The band of the bend of CH bonded to C and Si (the highest in wavenumber of 3 such; one mode per cell) at the reacting site after the step C2H2(g) → C2H2* (at the two atoms of one dimer (bare Si and bare Si)) on Si(001)-(2×1):H surface (termination intact outside the sites involved) (computational cell 2.4 nm² in area) was studied in GGA-PBEsol (remark: the product may have lower forms), where its ω$_{harm}$ equals 1194 cm⁻¹. The band of the antisymmetric C-H stretch of CH3 bonded to N (the higher in wavenumber of 2 such; 4 modes per cell) at the reacting site before the step O-H* + O-Hf(C5H5)(NMe2)2* → (O)2Hf(C5H5)(NMe2)* + HNMe2 (earlier: HfCp(NMe2)3 binds at O-H and loses NMe2 as HNMe2) on amorphous SiO$_{2}$ surface carrying 4.1 × 10¹⁴ OH/cm² (computational cell 1.5 nm² in area) was studied in GGA-PBEsol (remark: such values missed their lab check in r2SCAN+rVV10; one small patch, and a learned potential made the glass), where its intensity-weighted mean harmonic frequency equals 2999 cm⁻¹. Within rev-vdW-DF2, the band of the bend of OH bonded to two Al (the 3rd highest in wavenumber of 5 such; 4 modes per cell) at the reacting site after the step O-H* + MoCl5 → O-MoCl4* + HCl on hydroxylated α-Al$_{2}$O$_{3}$(0001) with a bridging OH density of 15.3 nm⁻² (computational cell 1.4 nm² in area) (remark: such values missed their lab check in r2SCAN+rVV10; the product may have lower forms) is found to have an intensity-weighted mean harmonic frequency of 869 cm⁻¹. Within r²SCAN, interstitial C in monoclinic HfO2 [P21/c] (charge +1, C1 symmetry, local vibrational mode: the 2nd highest of 2, an asymmetric O-C-O stretch) (remark: its lab check passed, but had no case like this) is found to have a harmonic vibrational wavenumber of 876 cm⁻¹ and an ω$_{harm}$ (¹²C → ¹³C at the defect's C) of 857 cm⁻¹. Within r2SCAN+rVV10, the band of the rock of NH2 bonded to Si (one mode per cell) at the reacting site after the step N-H* + SiMe2(NMe2)2 → N-SiMe(NMe2)2* + CH4 on (0001) surface of β-Si$_{3}$N$_{4}$ bearing 6.0 NH$_{2}$ and 6.0 NH per square nanometer (computational cell 1.5 nm² in area) (remark: such values missed their lab check in r2SCAN+rVV10; the product may have lower forms) is found to have an ω$_{harm}$ of 927 cm⁻¹ and a harmonic frequency with H replaced by D of 736 cm⁻¹. Within rev-vdW-DF2, the band of the up-and-down vibration of H bonded to three Ru (2 modes per cell) at the reacting site after the step H2 → H* + H* (H2 dissociates at a bond to H) on Ru(0001) (clean) (computational cell 1.0 nm² in area) (remark: such values missed their lab check in r2SCAN+rVV10; the product may have lower forms) is found to have an intensity-weighted mean harmonic frequency of 1101 cm⁻¹. Interstitial F in wurtzite GaN [P63mc] (charge -1, C3v symmetry, local vibrational mode: the 3rd highest of 4 found about its light atoms, 2-fold degenerate, in a phonon gap) was studied in PBEsol at r2SCAN's lattice (remark: its lab check passed, but had no case like this; further local modes may be missing), where its harmonic vibrational wavenumber equals 394 cm⁻¹. The H$_{i}$-C$_{i}$ complex in 4H-silicon carbide (4H polytype, charge 0, Cs symmetry, local vibrational mode: the highest of 7, mainly a stretch of C-H) was studied in HSE06 at r2SCAN's lattice, where its harmonic vibrational wavenumber equals 2939 cm⁻¹.